vdW-DF3-opt1 gives Al2Si2SO5 [Cm] a ΔH_mix relative to AlSiO₃ (P3̄1m) and AlSiS₃ (P3̄1m) of 64.27 meV per atom.